Computed values

crystal  space group  system  method  remark  result
Cd2P4SiSn  No. 82  (100) surface plane, 8.6-Å-thick slab  r2SCAN+SOC  doubtful: it includes the strain energy of another functional's geometry  surface energy 0.92 J m⁻²
Cd5SSe2Te2  No. 8  -  Stillinger-Weber (force field)  -  average volume per atom 29.5 Å3/atom
Cu2ZnSiTe4  Fmm2  -  PBEsol  -  average volume per atom 26.0 Å3/atom
Ga2MgSrZn  No. 119  Al substitutional on Ga, with 25% aluminum  TASK  -  mean density of states in a window of roughly ±0.4 eV centred on E_F 0.372 states/eV per atom
Pt5S4Se5Te  No. 156  neutral S-on-Se antisite (site 4 of 5), relative to the pure elements, supercell of 45 atoms  HSE06+D3(BJ)  doubtful: it includes the strain energy of another functional's geometry  formation energy -0.01 eV
Br3NbTe  No. 13  neutral interstitial Cu, simulation box of 40 atoms  r2SCAN+D3(BJ)  -  net spin magnetic moment per cell 1 Bohr magnetons; largest single-site spin moment (m_max) 0.670 Bohr magnetons
B6LaY2  No. 166  -  PBEsol  -  ΔH_f -0.46 eV per atom
CuLaRhY  -  slab cut parallel to the (110) plane, thickness ≈ 10 Å, Sc substituted for the outermost La  PBEsol  -  electron work function 3.21 eV
ordered Ta0.75Nb0.25Co2  No. 115  neutral missing Ta atom (next to 12 Co, 2 Nb and 2 Ta), relative to the pure elements, supercell of 24 atoms  PET-OMat-S (machine-learned potential)  -  formation energy 2.43 eV
Ag8In3  No. 12  -  r2SCAN  -  ΔH_f -0.05 eV per atom
AlGaMgSSe2Te  No. 1  -  HSE06  -  average nearest-neighbor distance around S (CN = 3) 2.350 Å
K2CdSnS4  C2  (100) surface, 17.7 Å film  mBEEF  -  EA 3.78 eV